AuCrTe2 (R-3m) was studied in HSE06, where its largest local spin magnetic moment μ_spin equals 3.364 μ_B.
Within r2SCAN+rVV10, a two-dimensional (2D) nanosheet of MnSn2O2Cl2 is found to have a largest local spin magnetic moment μ_spin of 4.298 μ_B.
CsRbO (R3m) was studied in MGGAC, where its conduction-band effective mass equals 0.47 m_0.
A K-on-Zr substitution (site 1 of 4) in Zr5Te6 (P-3m1) (1 out of 15) was studied in HSE06, where its substitution energy E_sub equals 2.15 eV.